PBE+D3(BJ) gives a Sn dopant on a Bi site in Bi2Mg2Sr (P-3m1) (16.7% Sn-doped) a calculated largest energy gap near the Fermi level of 0.586 eV and a calculated HOMO-LUMO gap of 0.000 eV. r²SCAN+rVV10 gives an As dopant on a Se site in S3SeVW (P3m1) (1 out of 4) a density of electronic states g(E) within roughly 0.4 eV on either side of the Fermi level of 0.383 states/eV per atom, a spin polarisation of the electronic states near the Fermi level of -25.81 %, a net spin magnetization integrated over the cell of 3.553 μB and a largest local spin magnetic moment μ_spin of 0.849 μB. DFT-PBE gives N2RuW (P3m1) a density of electronic states g(E) within roughly 0.4 eV on either side of the Fermi level of 0.534 states/eV per atom. DFT-PBEsol predicts that a (001)-oriented surface of AuIn4 (Ccce) (9.6 Å thick film) has an electron work function of 3.90 eV. PET-OMAD-S (machine-learned potential) predicts that a (001)-oriented surface of diamond cubic silicon (H-terminated 6.8 Å slab) has a surface formation energy with respect to the bulk and H2 molecules of 0.414 J m⁻². DFT-r2SCAN predicts that a neutral missing K atom in CsKO2Tl2 (P-1) (calculated in a cell of 36 atoms) has a mean outward displacement of first-shell atoms from the defect site of 0.250 Å and a maximum host-atom displacement of 0.286 Å. DFT (LDA) predicts that the (0001) surface of FeCo2 (P-3m1) (6.2 Å film) has a density of electronic states g(E) within roughly 0.2 eV on either side of the Fermi level of 1.182 states/eV per atom, a spin polarisation of the electronic states near the Fermi level of -70.51 % and a largest local spin magnetic moment μ_spin of 2.496 μB. DFT-PBEsol gives a (010)-oriented surface of BiCl4Tl (Cmmm) (20.2 Å thick film) an E_vac − E_VBM of 6.51 eV. DFT-PBEsol gives a (11-20)-oriented surface of AlAsInP (P3m1) (4.1 Å thick film) a surface formation energy of 0.59 J m⁻². PET-OMat-S (machine-learned potential) predicts that CdS3Se2Zn4 (Cm) has a bulk modulus B0 of 60 GPa. HSE06@PBE predicts that SnO (Pmn21) has a calculated smallest valence-to-conduction band gap at the same k-point of 2.726 eV. In experiments on SnO (P4/nmm), the smallest direct gap is 2.27 eV. DFT-PBEsol predicts that B3C6NP2 (P1) has a formation energy of 0.15 eV atom⁻¹. MACE-MPA-0 (machine-learned potential) gives Br2Hg3SSe (C2) a VRH shear modulus G of 7.20 GPa and a Young's modulus (Voigt–Reuss–Hill average) of 19.71 GPa. DFT-PBEsol gives RuPd2NiGe2 (P4/nmm) a volume per atom of 14.2 A^3/atom. DFT-PBE gives a (110)-oriented surface of MoNi (P4/mmm) (9.2 Å thick film) an electron work function of 3.98 eV. PBE+D3(BJ) predicts that B substituting for C in a sheet of C (1 in 32) has an electron work function of 5.28 eV. DFT-PBEsol predicts that a (100)-oriented surface of rutile iridium dioxide (9.0 Å thick film) has a surface formation energy of 2.26 J m⁻². PET-OMat-S (machine-learned potential) predicts that a (001)-oriented surface of η-AuSn4 (Ccce) (9.8 Å thick film) has a surface formation energy of 0.41 J m⁻². HSE06@PBE gives tetragonal TlInTe2 (I4/mcm) a calculated smallest valence-to-conduction band gap at the same k-point of 1.099 eV. EAM (force field) gives the (11-20) surface of TiAl (P-6m2) (7.2 Å film) a surface formation energy of 1.26 J m⁻². HSE06@PBE predicts that a (100)-oriented surface of C3Ge2Si5 (C2) (15.3 Å thick film) has a CBM depth below vacuum of 4.07 eV. revPBE+D3(BJ) gives a B dopant on a Ge site in sodium germanate (Cmc2_1) (1 out of 6) a net spin magnetization integrated over the cell of 1 μB and a largest local spin magnetic moment μ_spin of 0.391 μB. WC gives Al3N8Sc5 (P-6m2) a calculated largest energy gap near the Fermi level of 1.230 eV and a calculated HOMO-LUMO gap of 1.230 eV. r²SCAN+D3(BJ) predicts that a 2D slab of In4SSe3 (C2/m) (1 layer thick) (remark: doubtful) has a CBM depth below vacuum of 4.26 eV. r²SCAN+D3(BJ) predicts that a Pb dopant on an In site in Al2GaInP4 (Pm) (1 out of 4) has a calculated largest energy gap near the Fermi level of 0.924 eV and a calculated HOMO-LUMO gap of 0.000 eV. DFT-r2SCAN gives a 2D slab of Ge2S5SbSc (P3m1) (2-layer slab) (remark: doubtful) an electron work function of 6.57 eV. DFT-PBEsol predicts that a Co dopant on a Ni site in HfNi2Si2 (I4/mmm) (1 out of 10) has a lattice parameter along the a axis of 3.709 Å, a c lattice constant of 9.599 Å, a doped-site bond distance d_avg, averaged over the 4 nearest neighbours of 2.230 Å and a lattice volume change on a per-atom basis of -0.121 %. rev-vdW-DF2 gives KNa5Sb2 (P3m1) (remark: doubtful: it includes the strain energy of another functional's geometry) a formation energy of -0.45 eV atom⁻¹. DFT (LDA) gives Ge2Si3 (C2/m) a volume per atom of 20.6 A^3/atom. DFT-r2SCAN predicts that an As dopant on a Ge site (site 3 of 7) in Ge7Si (R3m) (1 out of 28) has a lattice parameter along the a axis of 4.006 Å, a c lattice constant of 39.17 Å, a doped-site bond distance d_avg, averaged over the 4 nearest neighbours of 2.506 Å and a lattice volume change on a per-atom basis of 1.171 %. DFT (LDA) gives the (010) surface of GaAl2P3 (Imm2) (11.7 Å film) a surface formation energy of 1.12 J m⁻². PET-OMAD-S (machine-learned potential) predicts that MoNb (Cmmm) has a volume per atom of 16.3 A^3/atom.